Simulation summary

MoSSe, 2D slab; HSE06@PBE (remark: doubtful); ionization energy 5.41 eV